Calculations on Li3CoF5 (P3, No. 143) with r2SCAN+U yield a calculated smallest direct gap of 3.95 eV.